Calculated properties

formula, space group, case, theory, result
ε-Ti2N, "P4_2/mnm, no. 136", "Cd_Ti center, site fraction 1/16", r²SCAN, lattice constant a 4.974 Å; lattice constant c 3.042 Å; mean distance from the doped site to its 3 nearest neighbours 2.335 Å; change in volume per atom 2.148 %
TiRh3In2, "P4/mmm, no. 123", -, r²SCAN, lattice constant a 3.087 Å; lattice constant c 10.05 Å; density 10.17 g/cm³; mean distance to the nearest neighbour 2.705 Å; mean distance from Ti to its 8 nearest neighbours 2.629 Å